Compound & Symmetry & Case & Method & Remark & Energy of formation [eV] \\
\hline
GaIn5P5Sb & Pmm2 & neutral vacancy on the phosphorus sublattice (site 4 of 5), 24-atom cell, from the pure elements & PET-OMat-S (machine-learned potential) & - & 2.3 \\
Ni4PtZr & F-43m & neutral vacancy on the nickel sublattice, 24-atom cell, from the pure elements & r²SCAN & - & 1.2 \\
FeRuSr4O8 & Cmmm & neutral strontium self-interstitial, 28-atom cell, from the pure elements & r²SCAN & - & 1.1 \\
Y5Sb3 & P63/mcm & neutral vacancy on the yttrium sublattice (15-fold site), 32-atom cell, Sb-rich & r2SCAN+SOC & doubtful: it includes the strain energy of another functional's geometry & 0.4 \\
In2PSb & P3m1 & neutral vacancy on the phosphorus sublattice (site 1 of 3), 36-atom cell, from the pure elements & r²SCAN & doubtful: it includes the strain energy of another functional's geometry & 2.2 \\
indium monoarsenide (InAs) & P42/mnm & neutral vacancy on the indium sublattice, 32-atom cell, In-rich & r²SCAN & doubtful & 3.8 \\
Ru2CoNi2Al3 & R3m & neutral Ru vacancy (14-fold site), 32-atom cell, from the pure elements & N12 & doubtful: it includes the strain energy of another functional's geometry & 1.5 \\
Hf6C5O & C2/m & neutral Hf vacancy (site 1 of 2), 36-atom cell, from the pure elements & PET-OMat-S (machine-learned potential) & - & 6.2 \\